Computed values

Sr2AlNbO6 (strontium aluminum niobate) (P4/mmm, #123)
functional: LDA
electron band mass: 0.39 m0

ScPb2SbO6 (P4/mmm, #123), uniaxially strained by -3% along [110], zero transverse strain
functional: PBEsol
electron band mass: 0.26 m0

SiSe2 (C2)
functional: PBEsol
electron band mass: 0.48 m0

Na2LiS3 (Amm2, #38), (001) biaxial strain, ε = -2%
functional: PBEsol
electron band mass: 0.31 m0

YGaN2 (R-3m, #166)
functional: PBE
electron band mass: 0.41 m0

TiHfC2 (R3m, #160)
functional: LDA
remark: doubtful: the gap is so narrow that the bands may be inverted
electron band mass: 0.73 m0

Hf2ZrTiS8 (P-42m, #111)
functional: PBEsol
remark: doubtful
electron band mass: 0.57 m0

KLaTi2O6 (P4/mmm)
functional: r²SCAN
electron band mass: 0.61 m0

SnSiO4 (Cmmm, #65)
functional: PBEsol
electron band mass: 0.27 m0

Al3BN4 (P-43m, #215), (001) biaxial strain, ε = +1.2%
functional: PBEsol
electron band mass: 0.48 m0

WMoSe3Te, nanosheet, uniaxial strain ε_yy = -0.75%, y in-plane and ⊥ shortest lattice vector
functional: RPBE
electron band mass: 0.50 m0

SnSi5 (Imm2, #44)
functional: BLYP
electron band mass: 0.29 m0

HgTe (mercury telluride) (P3_221, #154)
functional: GLLB-SC
electron band mass: 0.42 m0
measured: HgTe (zincblende): electron mass 0.03 m_e (density-of-states)

Zn4SiGe3N8 (P1, #1)
functional: PBE+D3(BJ)
electron band mass: 0.23 m0

TaP2VO10 (Amm2, #38)
functional: PBEsol
electron band mass: 2.29 m0

Ag3AsSe3 (R3c, #161), (0001) biaxial strain, ε = -2%
functional: PBE
electron band mass: 0.35 m0

Be2Cd2SeTe3 (C2, #5)
functional: PBE
electron band mass: 0.16 m0

BeZnSeTe (P3m1, #156), (0001) biaxial strain, ε = +3%
functional: GLLB-SC
electron band mass: 0.28 m0

ScAlGa2O6 (Cm)
functional: PBE
electron band mass: 0.35 m0

In2AlB3N6 (P-6, #174)
functional: r2SCAN+rVV10
electron band mass: 0.63 m0

rhombohedral barium titanate, uniaxially strained by +1.6% along [0001], zero transverse strain
functional: PBEsol
remark: doubtful
electron band mass: 1.21 m0
measured: unstrained BaTiO3 (phase not stated): electron mass 10 m_e (smallest effective mass, slightly oxygen-deficient)

Mo3S5Te, nanosheet
functional: PBE
electron band mass: 0.49 m0

ZrSeS (P3m1), on the lattice of SnSeS
functional: vdW-DF2
electron band mass: 0.95 m0

Sc2SeTe2, nanosheet, uniaxial strain ε_yy = +3%, y in-plane and ⊥ shortest lattice vector
functional: PBE
remark: doubtful
electron band mass: 0.57 m0

SnTiO3 (Amm2)
functional: PBE
electron band mass: 1.11 m0

ZrSn2S6 (C2/m, #12), -2.25% (001) biaxial strain, out-of-plane dimension fixed
functional: PBEsol
electron band mass: 0.65 m0

HfSnSSe3 (P3m1, #156)
functional: PBE+D3(BJ)
remark: doubtful: the gap is so narrow that the bands may be inverted
electron band mass: 0.37 m0

SnCO4 (C2/m, #12)
functional: PBEsol
electron band mass: 0.51 m0

Sn2S3Se (Pm, #6)
functional: PBE+D3
remark: doubtful
electron band mass: 0.34 m0

Hf2ZrTiO8 (R3m), at 4 GPa
functional: r²SCAN
electron band mass: 2.68 m0

K2YTe2F (Cmmm)
functional: MS2
electron band mass: 0.36 m0

MgCdSnGeO6 (R3, #146), (0001) biaxial strain, ε = +1.5%
functional: optB88-vdW
electron band mass: 0.23 m0